Computed values

compound & case & theory & result \\
\hline
baddeleyite-type HfO$_{2}$ & Hf-site Ag, q = +2, S = 1/2, approximately C1 symmetry & HSE06 & net spin on all the Ag atoms 0.00 electrons; net spin on all the Hf atoms -0.03 electrons; net spin on all the O atoms 1.03 electrons \\
α-Al$_{2}$O$_{3}$ & Al-site Ag, spin-1 center in the 0 charge state, symmetry close to C3 & HSE06 & net spin on all the Ag atoms 0.85 electrons; net spin on all the Al atoms -0.01 electrons; net spin on all the O atoms 1.16 electrons \\